Cl at the Σ9 (111)/(-1-15) asymmetric [1-10] tilt boundary of an fcc Cu bicrystal, 1.00 nm² per solute atom by RPBE (remark: only its sign in r2SCAN was checked against measurements) -> change in ideal work of separation per segregant atom, Rice-Wang thermodynamic model, segregant remaining at its as-fractured site (negative if embrittling) -2.29 eV
aqueous conversion of [Zn(C3H4N2)(OH)(H2O)3]⁺ (trigonal bipyramidal, singlet, ligand bound by 1 ring N, protonated at ring N) to [Zn(C3H4N2)(OH)(H2O)2]⁺ (tetrahedral, singlet, ligand bound by 1 ring N, protonated at ring N), balanced by liquid water; ligand, in any protonation state: imidazole by ωB97M-V/SMD//B3LYP-D4 with 12 explicit outer waters and a learned potential's vibrations (remark: not checked against measurements; unsure by about 10 kJ/mol) -> change in standard Gibbs free energy at 25 °C 4.0 kJ/mol